DFT results

r²SCAN+rVV10 predicts that single Ir atom on Se-deficient freestanding monolayer 1T-PtSe2, with a closest pair of Se atoms removed from the top and bottom surfaces (remark: not checked against measurements; leaving the opening costs more; a lower state that displaces an atom of the sheet isn't counted) has a penetration barrier through the sheet from the most stable site of 1.27 eV.
rev-vdW-DF2 on r²SCAN+rVV10 geometries gives one Y atom on free-standing monolayer 1H-MoSe2 with O in place of one Se of the upper face (remark: not checked against measurements; assumes that the spin changes freely) a penetration barrier through the sheet from the most stable site of 2.73 eV.
r²SCAN+rVV10 predicts that one Au atom on a free-standing 1H-MoTe2 monolayer with a top-bottom Te vacancy pair at the closest possible separation (remark: not checked against measurements; leaving the opening costs more; at its deepest site the atom has taken the place of one Mo, which it pushed off) has a penetration barrier through the sheet from the most stable site of 0.68 eV.
HSE06+rVV10 on r²SCAN+rVV10 geometries gives one Cr atom on free-standing pristine graphene, at 4% biaxial tension (remark: not checked against measurements; assumes that the spin changes freely) a penetration barrier through the sheet from the most stable site of 6.53 eV.